CaAl2SiGeO8 (#143) was studied in PBEsol, where its electron band mass equals 0.47 m₀.
Within r²SCAN, the Mn-Pt-Ni compound MnPtNi2 (#12) is found to have a lattice parameter a of 5.223 Å, a lattice parameter b of 5.225 Å, a length of lattice vector c of 3.681 Å, a theoretical density of 12.15 g/cm^3, an average nearest-neighbour interatomic distance of 2.607 Å and an average bond length from Pt to its 12 closest atoms of 2.609 Å.